First-principles data

Q: What does a photodiode's simulation (drift-diffusion, with HSE06's gap and carriers and r2SCAN+rVV10's spectrum) give for hexagonal calcium bismuth nitride (Ca3BiN) [P63/mmc]?
A: The photodetector bandwidth is 18.58 GHz, the η × f_3dB is 18.51 GHz, the photodiode saturation current density is 2381.4 A/cm² and the quantum efficiency under 980 nm illumination is 100 %.

Q: What does a photodiode's simulation (drift-diffusion, with HSE06's gap and AMSET on r2SCAN's bands) give for tetragonal CaB2C2 [I4/mcm]?
A: The photodetector bandwidth is 7.72 GHz, the η × f_3dB is 3.31 GHz, the photodiode saturation current density is 1860.2 A/cm² and the quantum efficiency under 670 nm illumination is 43 %.